amorphous Ga-Zn oxide (Ga:Zn = 2:1), O atom (bonded to 2 Ga and 1 Zn; 2.73 Å from the defect) at an O vacancy holding two H (charge 0; as two H on metals; the missing O was bonded to 2 Ga and 2 Zn; nearest metals Zn at 1.7 Å, Ga at 2.0 Å, Ga at 2.2 Å, Zn at 2.4 Å and Zn at 3.5 Å) / r²SCAN (remark: such values missed their lab check; a learned potential made the glass) / ¹⁷O quadrupole coupling constant (C_Q) 4.84 MHz / EFG asymmetry parameter η 0.60
GeSe$_{2}$ (amorphous), reaction Se-Se + H2S → Se-SH + H-Se of one molecule with one Se-Se bond, at one 2.34 Å bond picked for a low transition state and for a low product, with the attacked Se bonded to 1 Se and 1 Ge, and the leaving Se to 1 Se and 1 Ge at an angle of 101° to the bond / r2SCAN on r2SCAN+rVV10 geometries (remark: the same calculation in r2SCAN+rVV10 missed its lab check on reaction energies; a learned potential made the glass; counted from a lower form of the glass) / energy of the product minus that of the free molecule plus the empty glass 0.22 eV
ordered AlSb$_{0.5}$As$_{0.5}$ in P-4m2, no. 115, B$_\text{i}$, an ordered alloy, with the pure elements as reservoirs / rev-vdW-DF2 with HSE06 band edges (remark: a lower state may be missing; not checked against measurements) / defect formation energy with E$_{F}$ halfway between the VBM and CBM 3.44 eV / energetically most favorable charge state, Fermi level halfway between VBM and CBM 1 e
HfZrO4 in Pc, Al on Hf's site next to Ga on Hf's site, polar orthorhombic phase, Hf and Zr in alternate (001) planes, charge -2 / r²SCAN (remark: such values missed their lab check) / O 1s binding energy shift relative to defect-free bulk in the initial-state approximation (single atom 3.8 Å from the defect centre) -0.37 eV
SiH$_{4}$ on a C54 TiSi$_{2}$(131) surface terminated by both Si and Ti atoms (indexed with a < b < c) / RPBE//rev-vdW-DF2 (remark: the same calculation in rev-vdW-DF2 missed its lab check; some starts fell apart, so it may be short-lived) / adsorption energy, with more negative values meaning stronger binding -0.44 eV
HfB$_{2}$ (hafnium diboride) in P6/mmm, no. 191, O at a vacancy trap on the Hf sublattice, O next to 1 B / r²SCAN / nearest O–B separation 1.44 Å / distance from O to the nearest ideal Hf lattice site (vacant) 1.37 Å
cubic zinc monosulfide, Ni$_\text{Zn}$, in its lowest form at each charge / r²SCAN (remark: not checked against measurements) / (1−/0) CTL above the VBM 1.86 eV / pressure coefficient of the (0/-1) transition level relative to the valence band maximum -19 meV/GPa / d(E$_{C}$ − E$_{T}$)/dp, 0/-1 level 77 meV/GPa; vs experiment: ZnS (phase not stated): defect level above the valence band = 2.46 eV (for Ni, acceptor (-/0), substitutional on cation site)
outward diffusion of S at the Pd(111) surface, 1.7 S atoms/nm², from its most stable site up to 2.15 Å deep to that on the surface / RPBE on rescaled rev-vdW-DF2 geometries (remark: not checked against measurements; a host atom moved far off its site) / overall energy barrier without zero-point correction 0.33 eV
pristine MgO(100), ordered monolayer of the thiol C4H10S (R-SH → RS* + H*, R = butyl, H* on a surface anion), 3.79 molecules per nm², 1 per cell / BEEF-vdW on rev-vdW-DF2 geometries (remark: this kind of calculation missed its lab check; such changes were mostly too negative; protons moved, so the layer isn't quite the equation's product) / work function change upon coating (vacuum level shift, no band bending) -1.02 eV
reaction Al(CH3)2Cl* → Al(CH3)Cl* + CH3* on Al-terminated γ-TiAl(110) precovered with 8.8 Cl per nm², 1.37 nm² cell / RPBE//rev-vdW-DF2 (remark: the surface itself rearranges; the layer rearranges into a lower form than its reference; an adsorbed state may be short-lived; the layer has a lower arrangement that the search missed; the barrier may be far too high, as the path may not begin at the reactant's lowest pose; the saddle has no imaginary mode on a rigid slab; counts from the reactant's rearranged layer; the top may be too high, as its layer is in a higher form than the reactant's; the search may have missed a lower arrangement of the layer; may include a further rebuilding of the surface; the layer is metastable; the saddle is mainly another motion than the bond's breaking; the reactant is unbound in this method, so this means little) / E$_{a}$ from the adsorbed reactant 3.38 eV
non-crystalline In–Ga–Zn oxide with [In]:[Ga]:[Zn] = 2:3:1, O atom (neighbours Ga at 1.85 Å (which has 4 O), Zn at 2.11 Å (5 O), In at 2.13 Å (6 O), In at 2.24 Å (6 O)), defect-free, quenched sample 3, 1 eV broadening, energy scale calibrated to ZnO's measured peak / r2SCAN with a full core hole (remark: not checked against measurements; a learned potential made the glass) / O K-edge XAS peak cross-section (1st of 2 peaks) 1.11 Mb / absolute height of the 2nd of 2 peaks in the oxygen K-edge absorption spectrum 0.81 Mb
clean Ge(001) 2×1, reaction GeH3C4H9(g) → GeH2C4H9* + H* (dissociative adsorption) at neighbouring atoms of two dimers in one row (bare Ge and bare Ge), 2.56 nm² cell / HSE06-D3(BJ)//r2SCAN+rVV10 (remark: not checked against measurements) / adsorption energy before reaction, E(adsorbed) − E(separated) -0.87 eV
strontium-doped Hf$_{0.5}$Zr$_{0.5}$O$_{2}$ in the polar Pca2_1 phase, Sr on 3.12% of cation sites with compensating V_O on 1.56% of O sites, clamped to the polar phase's (001) plane at -1% biaxial strain, in its own lowest orientation, one quasi-random Zr16Hf15SrO63 cell / r2SCAN+rVV10 / crystal volume per cation-sublattice site 33.31 Å3 / average in-plane stress (positive = tensile, negative = compressive) -4.6 GPa
intermediate in the aqueous cleavage of the Si-C bond of SiF3-CH2SiH3 (a cluster model of SiC or SiCO) by H3PO4, 3 further explicit waters, etchant at 1 mol/L, associative path; at this point: adduct / B3LYP-D4/C-PCM / internuclear distance of the scissile Si–C bond to the leaving group 1.899 Å
In$_{2}$O$_{3}$:Pb (Ia-3, [Pb] = 9.5×10²⁰ cm⁻³, 3.12% of In sites), periodic array of neutral dopants, site beside 6 O, at the undoped r2SCAN lattice, site symmetry 2, no spin-orbit coupling / r²SCAN (remark: not checked against measurements; another form is close in energy, and other methods may prefer it; its carriers are neither clearly free nor bound) / dopant-induced energy shift of the lowest level arising from conduction-band-edge splitting in the majority-spin channel -0.286 eV / spectral weight of the lowest majority-spin level of the split conduction band minimum 87 % / doping-induced shift of the second-lowest sublevel of the split conduction band edge (majority spin) 1.271 eV / majority-spin spectral weight of the second-lowest level of the split bottom of the conduction band 12 %
Mo-on-Mo(111) thermal ALD with a Mo(EtPh)2 dose ahead of each O$_{2}$ dose, doses: 10 Pa for 2 s then 100 Pa for 10 s, with 5 s purges, PhEt: ethylbenzene / a mean-field microkinetic model on optB88-vdW//rev-vdW-DF2 (worse than guessing on published processes) (remark: this model missed its lab check; the growth of metal is probably false, as such processes give oxides; the precursor already loosens a ligand as it lands; the model has no sink for the precursor's carbon, so any that stays limits growth; saturation is unsure, as dense layers rebuild the surface; near this end, growth that counts as self-limited may still rise with the dose) / T$_{min}$ of the ALD window (scan range 50–400 °C) 400 °C